Calculated properties

Formula & System & Method & Remark & Result \\
\hline
GaF3(01-12) at its fivefold site & ligand transfer F* + BBr3 → Br* + BFBr2, which hands Br to a top Ga atom (originally bonded to 5 F), periodic surface cell, 2.01 nm² in area & HSE06-D3(BJ)//r²SCAN+rVV10 & r2SCAN+rVV10 missed its lab check on barriers; a lower path may exist; a more strongly bound state lies off this path; the saddle may be that of another motion & effective barrier including desorption, defined as the largest rise from any state to a later state 0.33 eV \\
B penetration into Nb(110) & 1.6 × 10¹⁴ B atoms/cm², from the preferred adsorption site to the preferred site up to 2.15 Å below the surface & rev-vdW-DF2 & not checked against measurements & overall barrier height excluding zero-point energy 0.64 eV; ΔE_ZPE (transition state minus initial state) -0.02 eV; pre-exponential factor at 300 °C 5.4e+12 s⁻¹ \\
clean GaP(110) & etch step (*P)2(*PBr)GaBr → the surface without it + GaBr(g) (GaBr leaving; once the site has reacted with 1 Br2), periodic surface cell, 1.25 nm² in area & HSE06-D3(BJ)//r²SCAN+rVV10 & not checked against measurements; a spin crossing wasn't calculated; it's only for a move to another site; the saddle may be that of another motion & effective barrier including desorption, defined as the largest rise from any state to a later state 3.38 eV \\
unpassivated W(110) surface & reaction F* + SiF3* → SiF4 (ligand's removal by a reducing agent's fragment; following SiF4 → SiF3* + F*; the grafted Si is bonded to three W of the surface), slab model with a 1.13 nm² lateral cell & RPBE//r²SCAN+rVV10 & not checked against measurements; a higher saddle may lie on the way; the saddle covers only part of the step & energetic span of the reaction path, desorption included (largest rise from any state to a later one) 0.64 eV \\
indiffusion of atomic chlorine at the nickel/silicon-terminated NiSi(111) surface & axes b < a < c, 1.3 Cl atoms/nm², from its most stable site on the surface to that 2.15 to 4.3 Å deep & RPBE on rescaled rev-vdW-DF2 geometries & not checked against measurements; a whole plane shifted sideways, so it may depend on the slab's size; the saddle leads to a state with a displaced host atom & overall barrier height excluding zero-point energy 6.95 eV \\
N diffusion into the Sc-terminated ScSi(010) surface & axes c < a < b, 1.7 N atoms/nm², from the most stable surface site to the most stable site within 2.15 Å below the surface & r²SCAN+rVV10 on rescaled rev-vdW-DF2 geometries & not checked against measurements; run without spin, though it may be magnetic & overall barrier height excluding zero-point energy 1.67 eV \\
hydroxylated monoclinic HfO2(-111), with 2.3 terminal OH and 2.3 bridging OH per nm² & reaction O-H* + BBr3 → O-BBr2* + HBr (first ligand exchange), 1.31 nm² cell & RPBE//r²SCAN+rVV10 & r2SCAN+rVV10 missed its lab check on barriers; a higher saddle may lie on the way; a lower path may exist; the path ends above the lowest product, and the step's own rise may be far lower; the products lie above the transition state; the saddle covers only a later part of the step & overall barrier for reaction and desorption, taken as the largest uphill energy difference from any earlier to any later state 0.65 eV \\
H migration toward the surface in the Si-terminated hexagonal MoSi2(10-11) slab & 1.4 H/nm², subsurface (≤ 2.15 Å deep) → surface, most stable site of each & r²SCAN+rVV10 on rescaled rev-vdW-DF2 geometries & not checked against measurements & overall barrier height excluding zero-point energy 0.01 eV \\
Si(111) with a single hydrogen atom chemisorbed on each first-layer silicon atom & etch step (*Si)Ge(OH)3 + H(g) → *Si• + GeH(OH)3(g) (H• breaking the last Ge-Si back bond, from the Ge side), simulation box with 1.15 nm² in-plane area & HSE06-D3(BJ)//r²SCAN+rVV10 & this method missed its lab check on barriers; for an etchant aimed at that atom, though a free one may go elsewhere; no saddle was found; semilocal DFT tends to lower or remove radicals' barriers & overall reaction barrier, taken as the greatest climb from any state to a later one on the energy profile including desorption 0.40 eV \\
outward diffusion of nitrogen at the Al-terminated γ-TiAl(110) surface & indices of the four-atom cell, 1.5 N atoms/nm², from its most stable site up to 2.15 Å deep to that on the surface & RPBE on rescaled rev-vdW-DF2 geometries & not checked against measurements & overall barrier height excluding zero-point energy 1.76 eV \\
Si0.5Ge0.5(100) (2×1) reconstruction with one F on each atom of the dimers & etch step (*Si)SiF3 + F(g) → *Si• + SiF4(g) (F• breaking the last Si-Si back bond; once the site has reacted with 2 F2), site with one Si initially bonded to three F (1.56, 1.58, 1.59 Å) and one Si (2.34 Å), cell area 1.22 nm² & r²SCAN+rVV10 & this method missed its lab check on barriers; its electronic state is in doubt; no saddle was found; one random arrangement of the alloy; semilocal DFT tends to lower or remove radicals' barriers & effective barrier including desorption, defined as the largest rise from any state to a later state 0.55 eV \\
outward O diffusion at Rh(111) & θ_O = 14.2 nm⁻² (8 atoms/cell), least-bound atom, IS: lowest minimum at depth 2.15–4.3 Å, FS: lowest subsurface minimum at depth ≤ 2.15 Å, rest of the adlayer still adsorbed & RPBE on rescaled rev-vdW-DF2 geometries & not checked against measurements & overall barrier height excluding zero-point energy 1.11 eV \\
Ge(111) terminated with one H per outermost Ge atom & etch step (*Ge)SiH2Cl + H(g) → *Ge• + SiH3Cl(g) (H• breaking the last Si-Ge back bond, from the Si side), periodic surface cell, 1.25 nm² in area & rev-vdW-DF2//r²SCAN+rVV10 & r2SCAN+rVV10 missed its lab check on barriers; no saddle was found; semilocal DFT tends to lower or remove radicals' barriers & effective barrier including desorption, defined as the largest rise from any state to a later state 0.25 eV \\
fluorinated rutile TiO2(110) surface with 5.2 terminal and 5.2 bridging F atoms per nm² & etch step *TiF + *O + HF(g) + H2O(g) → *TiF-F + *O-H + H2O(g) (HF splitting its H-F bond over TiF and O, with H2O as the proton's relay), periodic surface cell, 1.15 nm² in area & rev-vdW-DF2//r²SCAN+rVV10 & not checked against measurements; a better way to the gas may need less; a higher saddle may lie on the way; sensitive to the slab's thickness; the saddle covers only a later part of the step; the surface is metastable, as it has a lower form & effective barrier including desorption, defined as the largest rise from any state to a later state 1.45 eV \\
near-surface O out-diffusion in tetragonal WSi2(112) (Si-terminated) & θ_O = 4.8 nm⁻² (4 atoms/cell), least-bound atom, IS: lowest minimum at depth 2.15–4.3 Å, FS: lowest subsurface minimum at depth ≤ 2.15 Å, rest of the adlayer still adsorbed & RPBE on rescaled rev-vdW-DF2 geometries & not checked against measurements; a lower route may have been missed & overall barrier height excluding zero-point energy 0.71 eV \\
diffusion of subsurface O toward the Al/Ru-terminated RuAl(110) surface & 1.3 O/nm², subsurface (≤ 2.15 Å deep) → surface, most stable site of each & rev-vdW-DF2 & not checked against measurements & overall barrier height excluding zero-point energy 0.00 eV; ΔE_ZPE (transition state minus initial state) -0.02 eV; pre-exponential factor at 300 °C 6.1e+12 s⁻¹ \\
S diffusion into the Si-terminated ZrSi2(021) surface & axes c < a < b, 1.6 S atoms/nm², from the most stable surface site to the most stable site within 2.58 Å below the surface & RPBE on rescaled rev-vdW-DF2 geometries & not checked against measurements & overall barrier height excluding zero-point energy 4.76 eV \\
ZnF2(110) & ligand transfer F* + BBr3 → Br* + BFBr2, which hands Br to a top Zn atom (originally bonded to 5 F), 1.65 nm² cell & rev-vdW-DF2//r²SCAN+rVV10 & r2SCAN+rVV10 missed its lab check on barriers; a higher saddle may lie on the way; a lower path may exist; a more strongly bound state lies off this path; the product has a lower form & effective barrier including desorption, defined as the largest rise from any state to a later state 0.67 eV \\
β-phase Ga2O3(010) surface after hydroxylation, with areal densities of 5.8 nm⁻² for terminal OH and 5.8 nm⁻² for bridging OH & reaction O-H* + Zr(NMe2)4 → O-Zr(NMe2)3* + HNMe2 (first ligand exchange), slab model with a 1.37 nm² lateral cell & HSE06-D3(BJ)//r²SCAN+rVV10 & r2SCAN+rVV10 missed its lab check on barriers; a barrierless path may exist; a surface atom is also pulled from its site; other bonds change too; the path ends above the lowest product, and the step's own rise may be far lower & energetic span of the reaction path, desorption included (largest rise from any state to a later one) 0.86 eV \\
hydroxylated bixbyite In2O3(111), with 3.4 bridging OH per nm² & reaction O-H* + InMe3 → O-InMe2* + CH4 (first ligand exchange), 1.78 nm² cell & HSE06-D3(BJ)//r²SCAN+rVV10 & r2SCAN+rVV10 missed its lab check on barriers; the path ends above the lowest product, and the step's own rise may be far lower & energetic span of the reaction path, desorption included (largest rise from any state to a later one) 0.89 eV \\
F migration (outward) at IrSi(011) (Si termination) & b < a < c setting, least strongly bound atom of a 5.1 nm⁻² F adlayer (4/cell), the rest staying adsorbed, lowest-energy site 2.15–4.3 Å deep → lowest-energy site ≤ 2.15 Å deep & BEEF-vdW on rescaled rev-vdW-DF2 geometries & not checked against measurements; a whole plane shifted sideways, so it may depend on the slab's size & overall barrier height excluding zero-point energy 0.65 eV \\
N migration (outward) at Al3Ti(110) (Al termination) & 1.4 N atoms/nm², from the lowest-energy site at a depth of 2.15–5 Å to the lowest-energy site within 2.15 Å below the surface & RPBE on rescaled rev-vdW-DF2 geometries & not checked against measurements & overall barrier height excluding zero-point energy 1.12 eV \\
HfF4 (amorphous) & ligand transfer F* + Ga(CH3)3 → CH3* + GaF(CH3)2, which hands CH3 to a top Hf atom (originally bonded to 6 F), periodic surface cell, 1.39 nm² in area & r²SCAN+rVV10 & this method missed its lab check on barriers; a higher saddle may lie on the way; a more strongly bound state lies off this path; one site of one small amorphous model & effective barrier including desorption, defined as the largest rise from any state to a later state 1.95 eV \\
outward C diffusion at Mo(111) & 1.9 C/nm², subsurface (≤ 2.15 Å deep) → surface, most stable site of each & RPBE on rescaled rev-vdW-DF2 geometries & the same calculation in rev-vdW-DF2 missed its lab check & overall barrier height excluding zero-point energy 1.47 eV \\
clean GaSb(110) surface & etch step *SbH2 + *SbH → *Sb + SbH3(g) (SbH3 forming from SbH2 and a neighbouring SbH; once the site has reacted with 3 HBr), simulation box with 1.58 nm² in-plane area & HSE06-D3(BJ)//r²SCAN+rVV10 & not checked against measurements; a better way to the gas may need less; a higher saddle may lie on the way; includes a rearrangement after desorption; other bonds change too; the initial surface may have a lower form; the path doesn't form the gaseous product & overall reaction barrier, taken as the greatest climb from any state to a later one on the energy profile including desorption 2.31 eV \\
O penetration into Ru(0001) & θ_O = 15.7 nm⁻² (9 atoms/cell), least-bound adatom, IS: lowest on-surface minimum, FS: lowest subsurface minimum at depth ≤ 2.15 Å, rest of the adlayer still adsorbed & BEEF-vdW on rescaled rev-vdW-DF2 geometries & not checked against measurements & overall barrier height excluding zero-point energy 4.63 eV \\
diffusion of subsurface N toward the Co/Si-terminated CoSi(100) surface & 1.3 N/nm², subsurface (≤ 2.15 Å deep) → surface, most stable site of each & r²SCAN+rVV10 on rescaled rev-vdW-DF2 geometries & not checked against measurements; the slab may have a lower magnetic state & overall barrier height excluding zero-point energy 0.75 eV \\
diffusion of subsurface N toward the Si/Ti-terminated Ti5Si3(0001) surface & 2.1 N/nm², subsurface (≤ 2.15 Å deep) → surface, most stable site of each & rev-vdW-DF2 & not checked against measurements & overall barrier height excluding zero-point energy 2.20 eV; ΔE_ZPE (transition state minus initial state) -0.03 eV; pre-exponential factor at 300 °C 8.4e+12 s⁻¹ \\